Germanium atoms randomly occupying ruthenium lattice sites in hexagonal Ru (space group P63/mmc, no. 194) (defect-to-lattice-site ratio 3.1:100) was studied in r2SCAN on PBEsol geometries, where its approximate Ru share of the projected DOS at the Fermi level equals 100 % and its approximate Ge share of the projected DOS at the Fermi level equals 0.0 %.

Within CCSD(T)//ωB97X-D3(BJ), gas-phase ligand exchange between MoH(O)2Br and AlH3 to form MoH2(O)2 and AlH2Br (remark: not checked against measurements; its basis overbinds saddles with such heavy atoms, so the barrier is probably too low) is found to have an enthalpy of the singlet transition state for step 2 of 2 relative to the separated reactants at 298 K of -123.7 kJ/mol.

Within HSE06, N-decorated O vacancy near the interface of amorphous Al2O3 on amorphous InGaZn4O7 (6.4 Å into the a-InGaZn4O7 from interface 1) (remark: one site in one model; a lower structure may be missing; the passivant doesn't stay bonded at the defect; a nearby site is lower; a lower state of another sort isn't counted; includes a wider rearrangement of the stack; not checked against measurements) is found to have a binding energy of N relative to a free N atom (positive if bound), Fermi level at the VBM of amorphous InGaZn4O7 of 6.63 eV and a binding energy with respect to atomic N (positive = exothermic binding) at EF = EV + Eg/2 of amorphous InGaZn4O7 of 2.92 eV.

Within PBE0-D3(BJ)/SMD//B3LYP-D4 with no outer waters and a literature proton hydration energy, the deprotonation of [Au(C3H3O4)(H2O)] to [Au(C3H3O4)(OH)]⁻ and H⁺ in aqueous solution (ligand, in any protonation state: malonate) (remark: the same calculation in ωB97M-V/SMD missed its lab check; the method's mean absolute error on like measurements is 4.1 log units) is found to have an acid dissociation constant (pKa) at 25 °C of 5.1.

Within transition-state theory with Eckart tunneling on PW6B95-D3(BJ)//ωB97X-D3(BJ), the gas-phase reaction GeH4 + CH3SH → GeH3SCH3 + H2 (remark: the same calculation in ωB97M-V missed its lab check on rates) is found to have a log10(k∞/cm³ molecule⁻¹ s⁻¹) at 100 °C of -40.8, a log10(k∞/cm³ molecule⁻¹ s⁻¹) at 200 °C of -35.2, a log10(k∞/cm³ molecule⁻¹ s⁻¹) at 300 °C of -31.3 and a log10(k∞/cm³ molecule⁻¹ s⁻¹) at 400 °C of -28.5.

The band of the C-H stretch of CH bonded to two C and Mo (one mode per cell) at the reacting site before the step C5H5* → C5H4* + H* (earlier: Cp is adsorbed alone) on Mo(110) with no preadsorbed species (supercell cross-section 1.1 nm²) was studied in rev-vdW-DF2 (remark: such values missed their lab check in r2SCAN+rVV10), where its wave number (harmonic) equals 3114 1/cm.

perovskite BaTiO3 with 2 Ca for Ba and 2 Hf for Ti in 8 formula units (one quasi-random cell, stress-free, space group Cm, pseudocubic axes a ≤ b ≤ c) was studied in PBEsol (remark: not checked against measurements; its symmetry isn't settled), where its cell length a equals 3.976 angstrom, its b-axis lattice constant equals 3.976 angstrom, its unit-cell dimension c equals 4.106 angstrom, its cell volume per formula unit equals 64.90 Å^3, its mean angle subtended at a shared anion by adjacent octahedral cations equals 171.4 ° and its maximum lattice angle deviation from 90° equals 0.3 °.

An N atom (bonded to O and Co, and to 2 Cu of the surface) of intact adsorbed Co(CO)3(NO) on bare (111)-oriented copper surface (surface coverage 1.14 nm⁻²) was studied in RPBE ΔSCF on r2SCAN+rVV10 geometries (remark: its lab check passed, but had no case like this), where its EB(N 1s) (EF = 0, calibrated to one experimental line) equals 398.47 eV.

CCO(ads) on RuAl(110) with Al/Ru termination was studied in rev-vdW-DF2, where its net charge of the adsorbed species by Bader analysis equals -0.86 e, its change in work function due to adsorption of one adsorbate per 1.01 nm² equals 0.29 eV and its highest harmonic vibrational frequency of the adsorbate equals 2068 1/cm.

Within r2SCAN-D4//ωB97X-D3(BJ), an intermediate in the gas-phase ligand-exchange reaction TiHBr3 + BH3 → TiH2Br2 + BH2Br (S = 0, new bonds formed and old bonds not yet broken) (remark: not checked against measurements) is found to have an enthalpy change from the free reactants at 298 K of -96.8 kJ/mol.

Ti-doped polar orthorhombic Hf0.5Zr0.5O2 (Pca2₁) with Ti on 12.5% of cation sites ((001) film biaxially strained by +2%, one Hf14Zr14Ti4O64 SQS, P reversal in 32 f.u., lowest path found, path unconstrained) was studied in r2SCAN+rVV10, where its average volume per cation in the transition-state structure equals 34.02 Å^3 and its calculated band gap Eg (at the transition state) equals 3.40 eV.

The etch reaction 1/2 Al2O3(s) + 3 HCl(g) + 2 CH3CN(g) → AlCl3(CH3CN)2(g) + 1.5 H2O(g) of bulk crystalline Al2O3 (space group R-3c) was studied in HSE06-D3(BJ)//r2SCAN+rVV10 (remark: only r2SCAN+rVV10 has a lab check's verdict), where its energy change of the overall reaction per etched atom equals -0.13 eV.